First-principles data

Task: estimate the r2SCAN result for a (210)-oriented surface of tetragonal LuZnGaO<sub>4</sub> (P4<sub>1</sub>22, #91).
Answer: surface energy σ 1.30 J m-2

Task: estimate the r2SCAN result for a (10-12)-oriented surface of trigonal NaRhS<sub>2</sub> (P-3m1, #164).
Answer: valence band maximum below the vacuum level 4.50 eV

Task: estimate the r2SCAN result for rock-salt ThC (Fm-3m).
Answer: bulk modulus 139 GPa
In the lab, it shows a bulk modulus of 125 GPa.

Q: What does r2SCAN give for tetragonal LaIr<sub>2</sub>Al<sub>9</sub> (I4<sub>1</sub>/amd, #141)?
A: The cell volume per atom is 16.7 Å^3/atom.